PBE run on Ag1 Ge1 Mn1 Pt1 [F-43m], at the lattice parameters of MnCoAgGe finished: net magnetic moment = 1.00 μB per atom